{"compound": "Ru", "space_group": "P63/mmc", "system": "jump of one solute Co atom into a neighboring Ru vacancy, 2.7 Å jump with fractional vector 1, 1, 0", "method": "PBEsol", "remark": "not checked against measurements", "energy barrier [eV]": 1.75}
{"compound": "aluminum (Al)", "space_group": "Fm-3m", "system": "hop of a single Ti impurity into an adjacent Al vacancy, 2.83 Å hop along (0, 0.5, 0.5) in fractional coordinates", "method": "PBEsol", "remark": "not checked against measurements", "energy barrier [eV]": 1.23}
{"compound": "tungsten (W)", "space_group": "Im-3m", "system": "hop of a single Mn impurity into an adjacent W vacancy, 2.74 Å hop along (0.5, 0.5, 0.5) in fractional coordinates", "method": "PBEsol", "remark": "not checked against measurements", "energy barrier [eV]": 1.09}
{"compound": "Ir", "space_group": "Fm-3m", "system": "jump of one solute Nb atom into a neighboring Ir vacancy, 2.72 Å jump with fractional vector 0, 0.5, 0.5", "method": "PBEsol", "remark": "not checked against measurements", "energy barrier [eV]": 2.24}